DFT results

[r2SCAN] amorphous indium gallium zinc oxide with an atomic ratio of In:Ga:Zn = 2:1:1, In atom (bonded to 5 O; 2.70 Å from the defect) at interstitial H (charge -1; as H on metal; nearest metals Ga at 1.6 Å, Zn at 2.4 Å, In at 2.7 Å, In at 3.3 Å and In at 3.3 Å) (remark: not checked against measurements; a learned potential made the glass; usually not the lowest form at this charge; without the cell's charged background, about 0.2 eV higher per unit of positive charge; with the core hole its sign may differ): initial-state In 1s binding energy relative to the average for indium in the defect-free film = -0.23 eV, initial-state In 1s core-level binding energy shift relative to the same atom in the defect-free structure = -0.33 eV
[r2SCAN] underdense amorphous InGaZnO4 of density 5.24 g/cm³, In atom (bonded to 5 O; to 4 O without the defect; 3.32 Å from the defect) at interstitial H (charge -1; as H on metal; nearest metals Zn at 1.6 Å, In at 2.0 Å, Ga at 2.9 Å, Ga at 3.1 Å and In at 3.3 Å) (remark: not checked against measurements; a learned potential made the glass; usually not the lowest form at this charge; without the cell's charged background, about 0.2 eV higher per unit of positive charge; with the core hole its sign may differ): initial-state In 1s binding energy relative to the average for indium in the defect-free film = -0.01 eV, initial-state In 1s core-level binding energy shift relative to the same atom in the defect-free structure = -0.47 eV
[r2SCAN] amorphous indium gallium zinc oxide with an atomic ratio of In:Ga:Zn = 1:4:1, In atom (bonded to 5 O; 4.00 Å from the defect) at an O vacancy holding one H (charge +1; as H on metal; the missing O was bonded to 3 Ga; nearest metals Ga at 1.8 Å, Ga at 2.0 Å, Ga at 2.1 Å, Ga at 2.8 Å and Ga at 3.4 Å) (remark: not checked against measurements; a learned potential made the glass; without the cell's charged background, about 0.2 eV higher per unit of positive charge; with the core hole its sign may differ): initial-state In 1s binding energy relative to the average for indium in the defect-free film = 0.39 eV, initial-state In 1s core-level binding energy shift relative to the same atom in the defect-free structure = 0.10 eV
[r2SCAN] amorphous indium gallium zinc oxide with an atomic ratio of In:Ga:Zn = 3:1:2, In atom (bonded to 6 O; 3.65 Å from the defect) at an O vacancy holding two H (charge 0; as two H on metals; the missing O was bonded to 1 In, 1 Ga and 2 Zn; nearest metals Zn at 1.9 Å, Ga at 1.9 Å, Zn at 2.2 Å, In at 2.8 Å and Ga at 3.4 Å) (remark: not checked against measurements; a learned potential made the glass; with the core hole its sign may differ): initial-state In 1s binding energy relative to the average for indium in the defect-free film = -0.45 eV, initial-state In 1s core-level binding energy shift relative to the same atom in the defect-free structure = -0.35 eV
[r2SCAN] amorphous In-Ga-Zn oxide (In:Ga:Zn = 3:1:1), In atom (bonded to 5 O; 3.61 Å from the defect) at interstitial H (charge +1; as a hydroxyl; nearest metals Ga at 2.5 Å, Zn at 2.6 Å, In at 2.7 Å, In at 2.9 Å and In at 3.1 Å) (remark: not checked against measurements; a learned potential made the glass; without the cell's charged background, about 0.2 eV higher per unit of positive charge; with the core hole its sign may differ): initial-state In 1s binding energy relative to the average for indium in the defect-free film = 0.35 eV, initial-state In 1s core-level binding energy shift relative to the same atom in the defect-free structure = 0.01 eV
[r2SCAN] amorphous indium gallium zinc oxide with an atomic ratio of In:Ga:Zn = 4:1:1, In atom (bonded to 5 O; to 6 O without the defect; 2.44 Å from the defect) at an O vacancy (charge +2; the missing O was bonded to 3 In and 1 Zn; nearest metals In at 2.4 Å, In at 2.4 Å, In at 2.5 Å, Zn at 2.5 Å and Zn at 3.2 Å) (remark: not checked against measurements; a learned potential made the glass; without the cell's charged background, about 0.2 eV higher per unit of positive charge; with the core hole its sign may differ): initial-state In 1s binding energy relative to the average for indium in the defect-free film = 0.17 eV, initial-state In 1s core-level binding energy shift relative to the same atom in the defect-free structure = 0.34 eV
[r2SCAN] amorphous In-Ga-Zn oxide (In:Ga:Zn = 10:1:1), In atom (bonded to 6 O; 3.97 Å from the defect) at an O vacancy holding two H (charge 0; as two H on metals; the missing O was bonded to 3 In and 1 Zn; nearest metals In at 2.1 Å, In at 2.2 Å, Zn at 2.3 Å, In at 3.1 Å and In at 3.2 Å) (remark: not checked against measurements; a learned potential made the glass; with the core hole its sign may differ): initial-state In 1s binding energy relative to the average for indium in the defect-free film = -0.10 eV, initial-state In 1s core-level binding energy shift relative to the same atom in the defect-free structure = 0.12 eV